ωB97X-D3(BJ) gives gaseous BMe2(NC4H8) (name: dimethyl(pyrrolidino)borane) a Hirshfeld charge on B of 0.16 e, a charge per CH3 ligand (Hirshfeld) of -0.09 e and a Hirshfeld charge on the pyrrolidino ligand of 0.01 e.